{"compound": "hydroxylated m-ZrO₂(001) at a bridging OH coverage of 7.5 nm⁻²", "system": "surface Zr atom (bonded to 6 O, and to O of the adsorbate; 1.1 Å below the adsorbate-free surface's top heavy atom) beside the adsorbed product of the step O-H* + Ti(OiPr)4 → O-Ti(OiPr)3* + iPrOH, coverage 0.93 per nm²", "method": "HSE06 ΔSCF on r2SCAN+rVV10 geometries", "remark": "its lab check passed, but had no case like this; its calibration, in a metal, may not carry over; the product may have lower forms; less sure for a transition metal in a compound", "Zr 3d5/2 binding energy (referenced to the vacuum level of the adsorbate-free surface, calibrated to one measured line) [eV]": 186.56}